DFT results

Formula; Functional; Remark; ΔE_rxn (species adsorbed separately) [eV]
elementary step AlH₂Cl* → AlHCl* + H* at the Al/Ru-terminated (110) surface of RuAl; r²SCAN+rVV10//rev-vdW-DF2; "this method puts whole depositions too far uphill; the slab's lower magnetic state isn't used"; 0.01
Al(N(CH₃)₂)2* + ZrF₄* → Al(N(CH₃)₂)2F* + ZrF₃* at the Al-terminated D0_23-type ZrAl₃(110) surface; rev-vdW-DF2; this method puts whole depositions too far uphill; 0.40